Computed values

We ran DFT-r2SCAN on Hg2Ta2O7 pyrochlore and found that its nearest-neighbour Ta–O distance is 1.97 Å and its nearest-neighbour Hg–O distance is 2.27 Å.

When Cs2AgCuBr4Cl2 [I4/mmm] is calculated with r²SCAN+U+rVV10, the nearest-neighbour Cu–Br distance is 2.39 Å, the nearest-neighbour Ag–Cl distance is 2.42 Å and the nearest-neighbour Cs–Cl distance is 3.69 Å.